{"compound": "O vacancy with added SH near the a-HfO2/a-In2O3 interface", "system": "0.6 angstroms inside the In2O3 (amorphous) from interface 1", "method": "TASK", "remark": "one site in one model; the glass itself may hold the carrier; the passivant doesn't stay bonded at the defect; includes a wider rearrangement of the stack; its depth differs with its charge; the same calculation in HSE06 missed its lab check", "transition level above valence band of amorphous In2O3 (+6/+5) [eV]": 0.83, "transition level above valence band of amorphous In2O3 (+5/+3) [eV]": 0.66}